According to r2SCAN, a sheet of Al2SeS has a lowest optical phonon at the zone centre (negative if imaginary) of 131.4 cm⁻¹.
At the PBE+D3(BJ) level, SiS2-type BeBr2 (-3.6% axial strain in the [001] direction) shows a lowest optical phonon at the zone centre (negative if imaginary) of 48.67 cm⁻¹, a mean electronic relative permittivity of 3.156 and a long-wavelength refractive index (mean over directions) of 1.776.
According to PBEsol, NaSbO2 (space group P4mm) (-2% biaxial strain in the (110) plane) has a lowest optical phonon at the zone centre (negative if imaginary) of 191.0 cm⁻¹.
According to CHGNet 0.3.0+D3(BJ) (machine-learned potential), zinc blende ClCu (space group No. 216) (-0.75% biaxial strain parallel to (110)) has a lowest optical phonon at the zone centre (negative if imaginary) of 190.1 cm⁻¹.
According to SevenNet-0 (machine-learned potential), tetragonal Ba2O9PbZr3 (space group No. 123) has a lowest optical phonon at the zone centre (negative if imaginary) of -102.7 cm⁻¹.
According to PET-OMAD-S+D3(BJ) (machine-learned potential), tetragonal H2LiNa (space group No. 123) has a lowest optical phonon at the zone centre (negative if imaginary) of -118.8 cm⁻¹.
According to PBE+D3(BJ), 1T-HfSe2 (space group No. 164) (-1% biaxial strain parallel to (0001)) has a lowest optical phonon at the zone centre (negative if imaginary) of 98.32 cm⁻¹.
At the PET-OMat-S+D3(BJ) (machine-learned potential) level, trigonal CuScTe2 (space group No. 156) (+1% axial strain in the [11-20] direction) shows a lowest optical phonon at the zone centre (negative if imaginary) of 69.80 cm⁻¹.